Computed values

the reaction COH* → OH* + C* on Mo(110) | rev-vdW-DF2 (remark: this method missed its lab check) | activation energy from the adsorbed reactant 0.70 eV
CH2NH2* → CH2* + NH2* on Ru(0001) | rev-vdW-DF2 (remark: this method missed its lab check) | activation energy from the adsorbed reactant 1.14 eV